Simulation summary

r2SCAN+rVV10 gives C9H19ClN2O2S2Si [Pc] an average Bader volume of N of 10.7 Å3, an average Bader volume of H of 6.1 Å3, an average Bader volume of Si of 4.2 Å3, an average Bader volume of C of 8.8 Å3, an average Bader volume of O of 14.8 Å3 and an average Bader volume of S of 31.7 Å3.
DFT-r2SCAN gives La2RuIrIn4 [No. 38] an ε2 at 3 eV excluding the intraband (Drude) term of 17 and an ε2 at 5 eV excluding the intraband (Drude) term of 8.4.